First-principles data

Cu2MoSe4 (space group I-42m), sheet, 3 layers by rVV10 -> cleavage energy Ecl 0.43 J/m2
VMo6(10-11) slab (space group R-3m, rhombohedral), 3.7 Å thick by r2SCAN -> density of states within about 0.2 eV of the Fermi energy 1.041 states/eV per atom
TiNbSb(100) slab (space group P4/nmm, tetragonal), 8.8 Å thick by optB86b-vdW -> workfunction 3.93 eV
Rh3CuAl4 (space group Pmmm, orthorhombic), Ni(Cu) center, 1-in-4 replacement by r2SCAN -> substitutional energy -0.70 eV